Calculated properties

Formula & Case & Functional & Remark & Result \\
\hline
Sr-doped tetragonal (P42/nmc) Hf$_{0.5}$Zr$_{0.5}$O$_2$ with Sr on 3.12% of cation sites and compensating vacancies on 1.56% of O sites & in-plane cell vectors of the polar phase's (111) plane scaled by +2% biaxial strain, own orientation of lowest energy, one special quasi-random Zr$_{16}$Hf$_{15}$SrO$_{63}$ cell & r²SCAN+rVV10 & the tetragonal cell is distorted, and is tetragonal only on average & mean Bader charge of Sr 1.60 e; mean Bader charge of Hf 2.73 e; mean Bader charge of Zr 2.69 e; mean Bader charge of O -1.36 e \\
Sr-doped tetragonal (P42/nmc) ZrO$_2$ with Sr on 3.12% of cation sites and compensating vacancies on 1.56% of O sites & in-plane cell vectors of the polar phase's (111) plane scaled by -1% biaxial strain, own orientation of lowest energy, one special quasi-random Zr$_{31}$SrO$_{63}$ cell & r²SCAN+rVV10 & - & mean Bader charge of Sr 1.59 e; mean Bader charge of Zr 2.69 e; mean Bader charge of O -1.35 e \\
Sr-doped tetragonal (P42/nmc) HfO$_2$ with Sr on 6.25% of cation sites and compensating vacancies on 3.12% of O sites & in-plane cell vectors of the polar phase's (111) plane scaled by -2% biaxial strain, own orientation of lowest energy, one special quasi-random Hf$_{30}$Sr$_2$O$_{62}$ cell & r²SCAN+rVV10 & the tetragonal cell is distorted, and is tetragonal only on average & mean Bader charge of Sr 1.60 e; mean Bader charge of Hf 2.72 e; mean Bader charge of O -1.37 e \\
HfO$_2$:Sr (Pca2₁, 6.25% cation-site substitution, 3.12% of O sites vacant for charge balance) & 0 GPa, Hf$_{30}$Sr$_2$O$_{62}$ quasirandom supercell, single configuration & r²SCAN+rVV10 & - & mean Bader charge of Sr 1.59 e; mean Bader charge of Hf 2.72 e; mean Bader charge of O -1.37 e \\
tetragonal (P42/nmc) HfO2 with Sr on 3.12% of the cation sites and compensating vacancies on 1.56% of the O sites & clamped to the polar phase's (111) plane at +3% biaxial strain, in its own lowest orientation, one quasi-random Hf31SrO63 cell & r²SCAN+rVV10 & the tetragonal cell is distorted, and is tetragonal only on average & mean Bader charge of Sr 1.60 e; mean Bader charge of Hf 2.73 e; mean Bader charge of O -1.37 e \\
Hf$_{0.5}$Zr$_{0.5}$O$_2$:Sr (Pca2₁, 6.25% cation-site substitution, 3.12% of O sites vacant for charge balance) & film orientation (001), 0% biaxial strain, Hf$_{15}$Zr$_{15}$Sr$_2$O$_{62}$ simulation cell, one quasi-random structure & r²SCAN+rVV10 & - & mean Bader charge of Sr 1.60 e; mean Bader charge of Hf 2.72 e; mean Bader charge of Zr 2.68 e; mean Bader charge of O -1.36 e \\